Calculated properties

At the r2SCAN meta-GGA level, an O atom (bonded to 1 Ga and 2 Zn; 2.89 Å from the defect) at an O vacancy holding one H (charge +1; as H on metal; the missing O was bonded to 2 Ga and 1 Zn; nearest metals Ga at 1.8 Å, Zn at 1.9 Å, Zn at 2.5 Å, Ga at 3.2 Å and Zn at 3.6 Å) in amorphous GaZnO_x (Ga/Zn = 1/2) (remark: such values missed their lab check; a learned potential made the glass; includes a lasting rearrangement of the glass) shows an electric quadrupole coupling constant C_Q of the O-17 nucleus of 5.11 MHz and an EFG asymmetry parameter η of 0.49.